First-principles data

formula & symmetry & case & method & remark & result \\
\hline
YIrZn & Cmcm, #63 & - & OFR2 & - & electronic density of states near the Fermi level (within about 0.4 eV) 0.480 states/eV per atom \\
NbCr$_6$SnGe$_5$ & P$\bar{6}$m2, #187 & - & PBEsol & - & electronic density of states near the Fermi level (within about 0.4 eV) 1.032 states/eV per atom \\
La3Y2Sn3 & P63/mcm & Bi substituting for Sn, 1 in 12 & vdW-DF2 & - & electronic density of states near the Fermi level (within about 0.4 eV) 1.010 states/eV per atom \\
HfZrSbAs & P63mc & Ti substituting for Zr, 1 in 8 & r2SCAN+SOC & - & electronic density of states near the Fermi level (within about 0.4 eV) 0.311 states/eV per atom \\
cubic BaMoO$_3$ & - & - & optB88-vdW & - & electronic density of states near the Fermi level (within about 0.4 eV) 0.414 states/eV per atom \\
MgLu$_3$Rh$_3$ZnCu & Pm, #6 & - & BEEF-vdW & - & electronic density of states near the Fermi level (within about 0.4 eV) 0.450 states/eV per atom \\
Nb4InGaC2 & P-6m2 & neutral Ar interstitial, 32-atom cell & v2-sregTM & - & electronic density of states near the Fermi level (within about 0.4 eV) 0.410 states/eV per atom \\
Pd$_3$Cu$_2$Au$_3$ & Amm2, #38 & - & HSE06 & - & electronic density of states near the Fermi level (within about 0.4 eV) 0.267 states/eV per atom \\
In$_2$Ga$_2$NAs$_3$ & Pmm2, #25 & - & HSE06 & - & electronic density of states near the Fermi level (within about 0.4 eV) 0.028 states/eV per atom \\
Mg6Pd2Cu & P-3m1 & Fe substituting for Cu, 1 in 4 & HSE06 & - & electronic density of states near the Fermi level (within about 0.4 eV) 0.299 states/eV per atom; spin polarisation of the electronic states near the Fermi level -6.03 %; total spin moment per cell 3.27 μ_B; largest on-site spin moment 3.458 μ_B \\
Hf$_6$VSb$_2$ & P31m, #157 & neutral Hf on the Sb site ($\mathrm{Hf_{Sb}}$), 27-atom supercell & r2SCAN & - & electronic density of states near the Fermi level (within about 0.4 eV) 0.813 states/eV per atom \\
BaAg2Sn2 & I4/mmm & Rb substituting for Ba, 1 in 5 & r2SCAN+SOC & - & electronic density of states near the Fermi level (within about 0.4 eV) 0.403 states/eV per atom \\
FePtNi$_2$ & I4/mmm, #139 & neutral Pt on the Ni site ($\mathrm{Pt_{Ni}}$) (site 2 of 2), 48-atom supercell & r2SCAN & - & electronic density of states near the Fermi level (within about 0.4 eV) 0.599 states/eV per atom; spin polarisation of the electronic states near the Fermi level -61.12 %; total spin moment per cell 61.52 μ_B; largest on-site spin moment 3.359 μ_B \\
Mg$_2$YSi$_2$ & P4/mmm, #123 & neutral Mg-site vacancy ($\mathrm{V_{Mg}}$) (site 2 of 2), 30-atom supercell & LAK & - & electronic density of states near the Fermi level (within about 0.4 eV) 0.290 states/eV per atom \\
TaWSe$_3$Te & P3m1, #156 & neutral Se on the Ta site ($\mathrm{Se_{Ta}}$) (next to 6 Se), 36-atom supercell & LDA & doubtful: the cells may differ in a second way, such as a distortion that only some of them made, so their differences needn't come from the stated change & electronic density of states near the Fermi level (within about 0.4 eV) 0.272 states/eV per atom \\
Ag & Fm-3m & Pt substituting for Ag, 6.25% Pt & PBEsol & - & electronic density of states near the Fermi level (within about 0.4 eV) 0.277 states/eV per atom \\
Sc$_2$FeS$_4$ & I4$_1$/amd, #141 & Co replacing Fe ($\mathrm{Co_{Fe}}$), sublattice concentration 1/4 & PBEsol & - & electronic density of states near the Fermi level (within about 0.4 eV) 0.492 states/eV per atom; spin polarisation of the electronic states near the Fermi level -93.56 %; total spin moment per cell 15.01 μ_B; largest on-site spin moment 3.205 μ_B \\
RuPt & C2/m, #12 & Pd replacing Pt ($\mathrm{Pd_{Pt}}$), sublattice concentration 1/18 & HSE06 & - & electronic density of states near the Fermi level (within about 0.4 eV) 0.740 states/eV per atom \\
fluorite-type PtSn$_2$ & Fm$\bar{3}$m, #225 & Cr replacing Pt ($\mathrm{Cr_{Pt}}$), sublattice concentration 1/8 & HSE06 & - & electronic density of states near the Fermi level (within about 0.4 eV) 0.257 states/eV per atom; total spin moment per cell 3.603 μ_B; largest on-site spin moment 3.703 μ_B \\
CaIrNiP$_2$ & I$\bar{4}$m2, #119 & As replacing P ($\mathrm{As_{P}}$), sublattice concentration 1/10 & r2SCAN & - & electronic density of states near the Fermi level (within about 0.4 eV) 0.508 states/eV per atom \\
TaIr & Pmma, #51 & Cu replacing Ir ($\mathrm{Cu_{Ir}}$) (site 1 of 2), sublattice concentration 1/12 & r2SCAN & - & electronic density of states near the Fermi level (within about 0.4 eV) 0.727 states/eV per atom \\
Sc$_2$Pd$_8$Te & P4/mmm, #123 & Y replacing Sc ($\mathrm{Y_{Sc}}$), sublattice concentration 1/6 & r2SCAN+SOC & - & electronic density of states near the Fermi level (within about 0.4 eV) 0.294 states/eV per atom \\
VSn$_3$S$_6$Se$_2$ & Cm, #8 & - & PBEsol & - & electronic density of states near the Fermi level (within about 0.4 eV) 0.399 states/eV per atom; spin polarisation of the electronic states near the Fermi level 42.78 %; largest on-site spin moment 0.727 μ_B \\
VPt2Pd6 & Fmmm & - & HSE06 & - & electronic density of states near the Fermi level (within about 0.4 eV) 0.700 states/eV per atom \\
L12 TiPd$_3$ & - & Au replacing Ti ($\mathrm{Au_{Ti}}$), sublattice concentration 1/8 & HSE06 & doubtful & electronic density of states near the Fermi level (within about 0.4 eV) 0.177 states/eV per atom \\
FeAl$_2$ & Fd$\bar{3}$m, #227 & neutral Al-site vacancy ($\mathrm{V_{Al}}$) (12-fold site), 24-atom supercell & LDA & - & electronic density of states near the Fermi level (within about 0.4 eV) 0.717 states/eV per atom \\
Hf$_3$V$_8$Mo & Cm, #8 & - & MS0 & - & electronic density of states near the Fermi level (within about 0.4 eV) 1.508 states/eV per atom \\
WPd$_2$Ag & P4/mmm, #123 & neutral Ag-site vacancy ($\mathrm{V_{Ag}}$), 32-atom supercell & LDA & - & electronic density of states near the Fermi level (within about 0.4 eV) 0.591 states/eV per atom \\
GeSi6C & R3m & Ga substituting for Ge, 1 in 4 & HISS & - & electronic density of states near the Fermi level (within about 0.4 eV) 0.099 states/eV per atom \\
ordered Mg$_{0.5}$Zn$_{0.125}$Hg$_{0.375}$F & R$\bar{3}$m, #166 & - & HSE06 & - & electronic density of states near the Fermi level (within about 0.4 eV) 0.077 states/eV per atom \\
Ag$_2$V$_3$S$_6$Te & P$\bar{6}$2m, #189 & Zn replacing Ag ($\mathrm{Zn_{Ag}}$), sublattice concentration 1/6 & HSE06 & - & electronic density of states near the Fermi level (within about 0.4 eV) 0.261 states/eV per atom \\
ordered ScSe$_{0.8}$S$_{0.2}$ & I4/m, #87 & - & HSE06 & doubtful: the average over energy may be far from the value at the Fermi level itself, and can even change the other way & electronic density of states near the Fermi level (within about 0.4 eV) 0.350 states/eV per atom \\